Formula; System; Method; Remark; Smallest-magnitude principal value of the ²⁹Si hyperfine tensor [MHz]; ²⁹Si A-tensor principal component of second-largest magnitude [MHz]; ²⁹Si HF tensor principal value Aii (largest in magnitude) [MHz]
diamond cubic elemental silicon; B_Si–Crᵢ center, charge 0, spin 5/2, about C3v symmetry, nucleus: Si with 1 B at 2.07 Å and 3 Si at 2.39 Å, 4.31 Å from the atom with the most spin; HSE; the isotropic part lacks core polarization; -4.37; -4.37; -4.63